{"formula": "InSn", "sg": "C2/m", "xc": "DFT (PBE)", "average DOS within approximately ±0.2 eV of the Fermi level [states/eV per atom]": 0.462, "⟨v_F⟩ [10⁵ m/s]": 10.05}
{"formula": "Hf2TaS5Se", "sg": "Cm", "case": "two-dimensional (2D) nanosheet, 1 monolayer", "xc": "DFT (LDA)", "average DOS within approximately ±0.2 eV of the Fermi level [states/eV per atom]": 0.300}
{"formula": "eta-AuSn4", "sg": "Ccce", "case": "(001) surface, 6.6 Å film", "xc": "PW91", "average DOS within approximately ±0.2 eV of the Fermi level [states/eV per atom]": 0.405}
{"formula": "copper", "sg": "Fm-3m", "case": "(110)-oriented surface, 11.3 Å thick film", "xc": "DFT (r2SCAN)", "average DOS within approximately ±0.2 eV of the Fermi level [states/eV per atom]": 0.274}
{"formula": "PdNi5Al6", "sg": "C2/m", "case": "(001) surface, 12.3 Å film", "xc": "DFT (PBEsol)", "average DOS within approximately ±0.2 eV of the Fermi level [states/eV per atom]": 0.469}
{"formula": "Ni2GeSi", "sg": "Pmm2", "case": "(110) surface, 4.6 Å film", "xc": "DFT (PBEsol)", "average DOS within approximately ±0.2 eV of the Fermi level [states/eV per atom]": 0.405}
{"formula": "arsenic", "sg": "Cmce", "case": "two-dimensional (2D) nanosheet, 3 layers thick", "xc": "DFT (r2SCAN)", "average DOS within approximately ±0.2 eV of the Fermi level [states/eV per atom]": 0.039}
{"formula": "Ta3B2", "case": "film with its surfaces parallel to the (100) planes, thickness of about 9 Å, with substitution of the outermost Ta by Mo", "xc": "DFT (LDA)", "average DOS within approximately ±0.2 eV of the Fermi level [states/eV per atom]": 0.586}
{"formula": "Hf3Ge2", "sg": "P4/mbm", "case": "(100)-oriented surface, 7.1 Å thick film", "xc": "DFT (r2SCAN)", "average DOS within approximately ±0.2 eV of the Fermi level [states/eV per atom]": 1.003}
{"formula": "AuGe2", "case": "film with its surfaces parallel to the (311) planes, thickness of about 8 Å, with substitution of the outermost Ge by Al", "xc": "DFT (PBEsol)", "remark": "doubtful", "average DOS within approximately ±0.2 eV of the Fermi level [states/eV per atom]": 0.446}
{"formula": "2H Cu3Al martensite", "xc": "DFT (LDA)", "average DOS within approximately ±0.2 eV of the Fermi level [states/eV per atom]": 0.312}
{"formula": "elemental tin", "case": "film with its surfaces parallel to the (001) planes, slab thickness of about 9 Å", "xc": "WC", "average DOS within approximately ±0.2 eV of the Fermi level [states/eV per atom]": 0.547}
{"formula": "CoPtNi", "sg": "Imm2", "case": "(010)-oriented surface, 5.4 Å thick film", "xc": "DFT (PBE)", "remark": "doubtful", "average DOS within approximately ±0.2 eV of the Fermi level [states/eV per atom]": 1.862, "spin polarization near E_F [%]": -23.86}
{"formula": "CoNiAl2", "sg": "P4/mmm", "case": "(110)-oriented surface, 4.0 Å thick film", "xc": "DFT (PBEsol)", "remark": "doubtful", "average DOS within approximately ±0.2 eV of the Fermi level [states/eV per atom]": 0.804}
{"formula": "HgSbTe2", "sg": "P-6m2", "xc": "DFT (PBE)", "remark": "doubtful", "average DOS within approximately ±0.2 eV of the Fermi level [states/eV per atom]": 0.660, "⟨v_F⟩ [10⁵ m/s]": 4.932}
{"formula": "molybdenum monophosphide", "sg": "P-6m2", "xc": "DFT (LDA)", "average DOS within approximately ±0.2 eV of the Fermi level [states/eV per atom]": 0.378, "⟨v_F⟩ [10⁵ m/s]": 6.409}
{"formula": "TaWSe4", "sg": "C2/m", "case": "two-dimensional (2D) nanosheet, 2 layers thick", "xc": "PBE+D3(BJ)", "average DOS within approximately ±0.2 eV of the Fermi level [states/eV per atom]": 0.537}
{"formula": "Ag2Al3", "case": "film with its surfaces parallel to the (001) planes, about 10 Å thick, orientation given in the ordered crystal's axes, with indium in place of the outermost aluminum", "xc": "revPBE", "remark": "doubtful", "average DOS within approximately ±0.2 eV of the Fermi level [states/eV per atom]": 0.371}
{"formula": "E-phase TiNiSi", "case": "(001)-oriented surface, 7.0 Å thick film", "xc": "DFT (PBE)", "average DOS within approximately ±0.2 eV of the Fermi level [states/eV per atom]": 1.038}
{"formula": "Co2NiSi6", "sg": "Immm", "case": "(001)-oriented surface, 5.6 Å thick film", "xc": "DFT (LDA)", "average DOS within approximately ±0.2 eV of the Fermi level [states/eV per atom]": 0.458}
{"formula": "CoWP", "sg": "Pnma", "case": "(010)-oriented surface, 3.8 Å thick film", "xc": "DFT (LDA)", "average DOS within approximately ±0.2 eV of the Fermi level [states/eV per atom]": 1.048}
{"formula": "CoNiSbI", "sg": "P3m1", "case": "(11-20)-oriented surface, 5.9 Å thick film", "xc": "DFT (PBEsol)", "average DOS within approximately ±0.2 eV of the Fermi level [states/eV per atom]": 0.639}
{"formula": "iron dichloride", "sg": "R-3m", "xc": "rev-vdW-DF2", "average DOS within approximately ±0.2 eV of the Fermi level [states/eV per atom]": 0.806, "⟨v_F⟩ [10⁵ m/s]": 1.494, "spin polarization near E_F [%]": -100, "maximum local spin moment [μ_B]": 3.498, "experimental value": "ordered moment = 4.5 μB (CdCl2 type, for Fe, extrapolated to 0 K)"}
{"formula": "HfZr2N3", "sg": "P-3m1", "xc": "optB86b-vdW", "average DOS within approximately ±0.2 eV of the Fermi level [states/eV per atom]": 0.301}
{"formula": "tantalum(IV) carbide", "case": "film with its surfaces parallel to the (11-20) planes, thickness of about 8 Å, with substitution of the outermost Ta by W", "xc": "AM05", "average DOS within approximately ±0.2 eV of the Fermi level [states/eV per atom]": 0.576}
{"formula": "HgSiCSe", "sg": "R3m", "case": "sheet, 4 layers", "xc": "PBE+D3(BJ)", "average DOS within approximately ±0.2 eV of the Fermi level [states/eV per atom]": 0.347}
{"formula": "ordered Zr0.5Ti0.5Si", "sg": "Pmc2_1", "case": "(010)-oriented surface, 5.1 Å thick film", "xc": "DFT (r2SCAN)", "average DOS within approximately ±0.2 eV of the Fermi level [states/eV per atom]": 1.069}
{"formula": "MnP-type iridium monosilicide", "sg": "Pnma", "case": "(001)-oriented surface, 12.5 Å thick film", "xc": "DFT (PBE)", "average DOS within approximately ±0.2 eV of the Fermi level [states/eV per atom]": 0.464}
{"formula": "Co3Ge2", "sg": "P-6m2", "case": "(11-20) surface, 5.8 Å film", "xc": "DFT (PBEsol)", "average DOS within approximately ±0.2 eV of the Fermi level [states/eV per atom]": 1.110, "spin polarization near E_F [%]": -49.19, "maximum local spin moment [μ_B]": 1.074}
{"formula": "HfNb3N4", "sg": "Imm2", "case": "(100)-oriented surface, 7.5 Å thick film", "xc": "DFT (r2SCAN)", "average DOS within approximately ±0.2 eV of the Fermi level [states/eV per atom]": 0.518}
{"formula": "CaBi2", "sg": "Cmcm", "case": "(110)-oriented surface, 9.1 Å thick film", "xc": "DFT (PBE)", "average DOS within approximately ±0.2 eV of the Fermi level [states/eV per atom]": 0.391}
{"formula": "MnNiAlSi", "sg": "F-43m", "xc": "DFT (LDA)", "average DOS within approximately ±0.2 eV of the Fermi level [states/eV per atom]": 0.592, "⟨v_F⟩ [10⁵ m/s]": 2.535, "spin polarization near E_F [%]": 29.92, "maximum local spin moment [μ_B]": 0.210}